DFT results

formula & system & theory & remark & result \\
\hline
non-crystalline In–Ga–Zn oxide with [In]:[Ga]:[Zn] = 2:1:2 & In atom (bonded to 4 O at 2.02 to 2.17 Å), non-defective cell, melt-quench realization 2 & LAK on r2SCAN geometries & such values missed their lab check, which had only other elements; a learned potential made the glass & ¹¹⁵In C_Q 342 MHz \\
fcc nickel hydride & crystal structure from r2SCAN & hybrid DFT (HSE06) & - & G/A (ballistic) across (001) 1.07 ×10¹⁵ S/m²; G/A (ballistic) across (110) 1.06 ×10¹⁵ S/m²; G/A (ballistic) across (111) 1.02 ×10¹⁵ S/m² \\